Compound, Space group, Case, Functional, Result
galena (PbS), Fm-3m, I on S's site, r2SCAN+rVV10, Bader charge of the I atom (defect charge +1) -0.51 e
ordered AlSb0.125As0.875, F-43m, "I(As), an ordered alloy, on the 4b site with 4 Al neighbours at a mean 2.48 Å", r2SCAN, Bader charge of the I atom (defect charge +2) -0.84 e; Bader charge of the I atom (defect charge +1) -0.83 e; Bader charge of the I atom (defect charge 0) -0.82 e